Simulation summary

crystal  space group  case  method  result
HfZr7Si8  C2, No. 5  -  GGA-PBE  formation energy from the elements -0.93 eV per atom
MgZn2S3  -  (010) slab, ~12 Å thick ({110} of the parent cubic lattice)  PBE0@PBE  electron affinity χ 2.55 eV
GeSi4  Cm  P substituting for Si (site 1 of 8), 1 in 24  MACE-MPA-0 (machine-learned potential)  substitution energy -0.02 eV
Fe9CoPt2  P2/m, No. 10  neutral Pt_Fe (site 3 of 6), supercell size: 24 atoms  r²SCAN  electronic DOS in a window of about ±0.4 eV centered on the Fermi energy 0.641 states/eV per atom; DOS spin polarization near EF -58.98 %; total spin moment ms of the cell 56.5 Bohr magnetons; maximum local spin moment 3.125 Bohr magnetons